First-principles data

formula, system, functional, remark, result
O-site F dopant in amorphous InGaZnO (In/Ga/Zn = 5/1/3), "fourfold O site in the pristine host with Zn at 2.06 Å and In at 2.09, 2.12 and 2.46 Å, EF = EC, ½F2 and ½O2 as references", HSE06, a learned potential made the glass; not checked against measurements; one site in one model; in a larger cell the conduction band may take its electrons, formation energy in charge state -1 0.39 eV
Ta(HCl)(NH)Cl3 adsorbed on the N termination of epsilon-TaN(10-11), -, RPBE//rev-vdW-DF2, "the same calculation in rev-vdW-DF2 missed its lab check; some starts fell apart, so it may be short-lived", "formation energy (reference phases: Ta(s), HCl(g), NH3(g), H2(g)) -4.85 eV"
CH3CH adsorbed on the (110) facet of Al3Ti with Al as the terminating layer, -, rev-vdW-DF2, this method missed its lab check, reaction energy of formation from gaseous CH4 and gaseous H2 1.57 eV
CH2C* on Co/Si-terminated CoSi(100), -, optB88-vdW//rev-vdW-DF2, the same calculation in rev-vdW-DF2 missed its lab check, reaction energy of formation from gaseous CH4 and gaseous H2 2.41 eV
O vacancy close to the o-Hf0.5Zr0.5O2(100)/a-Al2O3 heterointerface, "0.0 Å into the amorphous Al2O3 from interface 1, at a site bonded to 2 Al + 1 Hf + 1 Zr, Fermi level at the VBM of orthorhombic Hf0.5Zr0.5O2, against O2 molecules", HSE06, one site in one model; not checked against measurements, defect formation energy in charge state +1 1.81 eV; defect formation energy in charge state 0 6.30 eV; defect formation energy in charge state -1 11.59 eV; defect formation energy in charge state -2 17.33 eV
CH3O adsorbed on Rh(111) with a precoverage of 6.0 CO nm⁻², 1.01 nm² surface supercell, optB88-vdW//rev-vdW-DF2, the same calculation in rev-vdW-DF2 missed its lab check on clean surfaces, "ΔE_form with CH4, H2O and H2 gases as the energy reference 0.51 eV; weakening of adsorption relative to the clean surface (positive if weaker) -0.25 eV"
CH3CO adsorbed on Ni/Si-terminated NiSi(111), -, RPBE//rev-vdW-DF2, the same calculation in rev-vdW-DF2 missed its lab check, "ΔE_form with CH4, H2O and H2 gases as the energy reference 1.94 eV"
interstitial O2 molecule in a-InZnO with In:Zn = 1:5, "at a site beside a void where it rests at charge 0 as a triplet O2 molecule, with O bonded to In at 2.62 Å, and O bonded to Zn at 2.44 Å, Fermi level at the conduction band minimum, against O2 gas", HSE06, "a learned potential made the glass; not checked against measurements, and a related check on crystals missed; without dispersion; one site in one model", formation energy in charge state 0 1.11 eV
O-site N dopant in amorphous InGaZnO (In/Ga/Zn = 1/1/2), "O site, d(O–Ga) = 1.80, 1.88 Å and d(O–Zn) = 1.96 Å in the pristine structure, EF = E_CBM, chemical potentials from ½N2 and ½O2", DD-PBE0, "a learned potential made the glass; not checked against measurements, and a related check on crystals missed; a single hole may be bound too weakly; one site in one model", formation energy in charge state 0 4.37 eV
Co(0001) with adsorbed CH3CHOH, -, RPBE//rev-vdW-DF2, the same calculation in rev-vdW-DF2 missed its lab check, "ΔE_form with CH4, H2O and H2 gases as the energy reference 2.91 eV"
Rh(CO)2 adsorbed on Al/Rh-terminated RhAl(110), -, r2SCAN+rVV10//rev-vdW-DF2, the same calculation in rev-vdW-DF2 missed its lab check, "formation energy (reference phases: Rh(s), CH4(g), H2O(g), H2(g)) 2.59 eV"
"O_i in a melt-quenched a-InGaZnO4 model, dT/dt = -3 K/ps during the quench", "at a site where it rests at charge 0 as a peroxide ion, with O bonded to Ga at 1.98 Å, In at 2.13 Å, and O bonded to Zn at 2.01 Å, In at 2.23 Å, Fermi level at the conduction band minimum, against ½O2", r2SCAN, "a learned potential made the glass; not checked against measurements, and a related check on crystals missed; a single hole may be bound too weakly; one site in one model", formation energy in charge state -1 0.25 eV
Ir(PF3)4* on Al/Ir-terminated IrAl(110), -, optB88-vdW//rev-vdW-DF2, "the same calculation in rev-vdW-DF2 missed its lab check; some starts fell apart, so it may be short-lived", "formation energy (reference phases: Ir(s), HF(g), PH3(g), H2(g)) -9.34 eV"
CHC adsorbate on the Al3Sc(111) slab with mixed Al–Sc termination and a pre-existing N adlayer of 13.8 atoms/nm², 1.16 nm² surface supercell, r2SCAN+rVV10//rev-vdW-DF2, the same calculation in rev-vdW-DF2 missed its lab check on clean surfaces; the surface itself rearranges; the layer rearranges into a lower form than its reference; the layer is metastable, reaction energy of formation from gaseous CH4 and gaseous H2 3.09 eV; weakening of adsorption relative to the clean surface (positive if weaker) -0.05 eV
Rh(CO) adsorbed on Si-terminated MnP-type RhSi(011) (axes b < a < c), -, optB88-vdW//rev-vdW-DF2, the same calculation in rev-vdW-DF2 missed its lab check, "formation energy (reference phases: Rh(s), CH4(g), H2O(g), H2(g)) 1.21 eV"
adsorbed cyclo[C(CH(CH3)2)CH2CH2CH(CH3)CH2CH2] on the Ru(10-15) surface, -, rev-vdW-DF2, this method missed its lab check, reaction energy of formation from gaseous CH4 and gaseous H2 5.38 eV